{"formula": "InGa3P3Sb", "sg": "Pmm2", "case": "+2.4% uniaxial strain along [100]", "xc": "GFN1-xTB (tight binding)", "volume per atom [Å^3/atom]": 25}
{"formula": "orthorhombic PdAuSn8", "sg": "No. 21", "xc": "PBEsol", "volume per atom [Å^3/atom]": 24}